DFT results

DFT-r2SCAN predicts that AgSi2P3 in Cmc21 has a theoretical direct band gap of 1.06 eV.
r2SCAN+rVV10 gives YBiZrO4Se in R3m a density ρ of 7.24 g cm⁻³, a formation energy ΔE_cp relative to the most competing phases of 160 meV/atom and an energy of cohesion of 6.11 eV per atom.
r2SCAN+rVV10 predicts that NaAl3(N3)N3 in Pmn21 has a pressure derivative of the average refractive index (dn/dP) of 2.71 10⁻³ per GPa, a stress-optical constant C_max of 11.55 per TPa, a maximum M_2 (longitudinal acoustic mode) of 1.63 10⁻¹⁵ s³/kg and a largest Brillouin scattering figure of merit n⁷p²/ρv of 163 10⁻⁹ m² s/kg.
DFT-PBEsol predicts that Cr3Re2C4(10-17) surface in R3m (no spin) has a surface energy γ of 3.51 J m-2.
DFT-HSE06 predicts that ordered Hg0.25Zn0.75Se in P-43m has a theoretical direct band gap of 1.66 eV and a theoretical E_g^SOC of 1.52 eV.
HSEsol, of the electrons alone, at long wavelengths gives RbTlHg2Cl6 in P4/mmm a double refraction of 0.112 and an optical index n of 1.954.
DFT-HSE06 gives Si15As11 in P2/m a theoretical bandgap of 1.53 eV.
DFT-PBEsol predicts that LiSb3Te2 in P-3m1 has a cell volume per atom of 27.8 Å^3/atom.
DFT-HSE06 gives CsZnAl2As3 in P42/mmc a theoretical direct band gap of 1.21 eV.
r2SCAN+rVV10 gives Mg3HgPo4 in Pmn21 a formation enthalpy of -0.54 eV per atom.
DFT-PBEsol gives the (01-11) surface of Li5Ga2Al2 in P-3m1 a surface energy γ of 0.87 J m-2.
DFT-r2SCAN gives LiBa4Ir3N6 in Im-3m a compression modulus of 60 GPa.
DFT-r2SCAN predicts that antiperovskite Co3SnC has a cell volume per atom of 11.2 Å^3/atom.
HSEsol predicts that Na2Zn4W4SiO16F6 in C2/m has a formation enthalpy of -2.33 eV per atom.
linear response in r2SCAN predicts that SiC2 in P42/mmc has an electron-phonon coupling constant of 0.14.
DFT-r2SCAN predicts that Sn5TeS4 in Pnma has a lattice thermal conductivity along the c axis at room temperature (BTE, r2SCAN) of 1.11 W/mK.